r²SCAN on HSE06 geometries predicts that interstitial H paired with a vacancy on the In sublattice in bixbyite In$_{2}$O$_{3}$ (charge -1, spin 1/2, on the In site with 6 O at a mean 2.19 Å, about C1 symmetry, nucleus: In with 6 O at 2.13 to 2.26 Å, 4.77 Å from the atom with the most spin) (remark: this charge is never the stable one) has a ¹¹⁵In nuclear quadrupole coupling constant of -86.5 MHz and a Voronoi spin population of the atom of 0.001 electrons.